Compound  Space group  Functional  Result
AuMgO₂  P-1, #2  r2SCAN  stiffness matrix element C44 66.2 GPa; stiffness matrix element C55 56.5 GPa; stiffness matrix element C66 88.2 GPa; stiffness matrix element C14 18.1 GPa; stiffness matrix element C15 -22.3 GPa; stiffness matrix element C16 -9.5 GPa
S₅SeY₆  C2/m, #12  r2SCAN  CIELAB lightness L* 87; a* coordinate in CIELAB color space -3; CIELAB b* 29; chroma (C*_ab) 30
Ca2AgSn8  P4/mmm  r2SCAN  stiffness matrix element C11 66.9 GPa; stiffness matrix element C12 36.9 GPa; stiffness matrix element C13 46.4 GPa; stiffness matrix element C33 59.6 GPa; stiffness matrix element C44 7.0 GPa; stiffness matrix element C66 24.0 GPa
GaSi₂Y₂  Immm, #71  r2SCAN  mean net atomic charge of Y from Bader analysis 1.56 e; mean net atomic charge of Ga from Bader analysis -0.50 e; mean net atomic charge of Si from Bader analysis -1.31 e
I₆K₂MnPb  R-3, #148  r²SCAN+U+rVV10  volume 41.1 Å^3/atom
Al₃Pd₁₂Zn  P4/mmm, #123  r2SCAN  mean Bader atomic volume of palladium 16.6 Å3; mean Bader atomic volume of zinc 11.3 Å3; mean Bader atomic volume of aluminum 7.1 Å3
Ga₃La₂Si  Pmm2, #25  r2SCAN  5d orbital population per La atom (occupied states) 2.1; centroid of the occupied La 5d PDOS (E_F = 0) -1.92 eV; 4f orbital population per La atom (occupied states) 0.1; centroid of the occupied La 4f PDOS (E_F = 0) -1.76 eV; 4s orbital population per Ga atom (occupied states) 1.0; centroid of the occupied Ga 4s PDOS (E_F = 0) -7.08 eV
Cl₅GaK₄  I4/m, #87  r²SCAN+rVV10 shifted to the HSE06 gap  direct optical absorption onset E_onset at 1 μm⁻¹ 4.46 eV; computed optical absorption onset relative to E_g 0.01 eV; direct optical absorption onset E_onset at 10 μm⁻¹ 4.46 eV; α at 589 nm (direct transitions only) 0.00 per μm; η_max of an ideal 0.5 μm thick solar cell (direct transitions only) 0.0 %